Computed values

- O vacancy plus added H and F near the interface between amorphous SiO₂ and the amorphous InGaZnO₄ beneath it, 5.6 Å into the amorphous SiO2 from interface 1: HISS (remark: one site in one model; not checked against measurements) reaction energy for passivation with H₂ and F₂ molecules as sources and sinks of atoms (negative if exothermic), EF at mid-gap of amorphous InGaZnO₄ -5.13 eV, passivation reaction energy (negative if exothermic) from HF (Fermi level at mid-gap of amorphous InGaZnO4) -2.09 eV